Q: What does PBEsol ΔSCF on r2SCAN geometries give for Os_{Al} in alpha-Al2O3 [R-3c, No. 167] (charge -1, atom: Al with 6 O at 1.79 to 2.01 Å, 3.3 Å from the defect) (remark: such values missed their lab check, which had only other elements)?
A: The binding-energy shift of the Al 2p photoemission peak from its position in the defect-free material is -0.54 eV.

Task: estimate the r2SCAN ΔSCF result for the O_{N}-V_{Al} associate in wurtzite AlN (charge -2, atom: Al with 1 O at 1.82 Å and 3 N at 1.87 to 1.89 Å, 1.8 Å from the defect) (remark: such values missed their lab check, which had only other elements).
Answer: binding-energy shift of the Al 2p photoemission peak from its position in the defect-free material -0.33 eV, Al 2p initial-state CLS vs. defect-free bulk -0.43 eV and final-state contribution to the Al 2p core-level shift relative to the perfect crystal 0.10 eV